[PET-OMat-S (machine-learned potential)] Zn₃Au₄Mn₂ (C2/m): mean atomic volume = 16.1 Å³ per atom